First-principles data

* As dangling bond backed by one each of Al, Ga and In, with an Br atom added, near the interface of Al₂O₃ on As-terminated In₀.₅Ga₀.₅As(001), in In₀.₅Ga₀.₅As, 0.8 Å from the lower As-terminated In₀.₅Ga₀.₅As(001)/Al₂O₃ interface (no. 2): DFT-HSE06 (remark: one site in one model; the passivant doesn't stay bonded at the defect; the defect moves or rebonds away from this site; this method missed its lab check) isotropic As-75 hyperfine coupling of the atom with the most spin (charge state -1) 486.6 MHz